With HSE06, we obtain for interstitial C next to interstitial H in diamond cubic Si (Fd-3m) (in its lowest form at each charge) (remark: a charge isn't stable at this strain) an ε(0/-1) − E_VBM at +2% (001) biaxial strain, lowest-energy orientation of 0.914 eV.